Al4Ga2ZnY (P4/mmm)
functional: LDA
formation energy from the elements: -0.21 eV atom⁻¹

AlGaInBSb4 (I-4)
functional: SCAN
formation energy from the elements: 0.04 eV atom⁻¹

Ti2WZr (Fm-3m)
functional: PBEsol
formation energy from the elements: 0.11 eV atom⁻¹

SnCdPAs (R3m)
functional: r2SCAN
formation energy from the elements: -0.15 eV atom⁻¹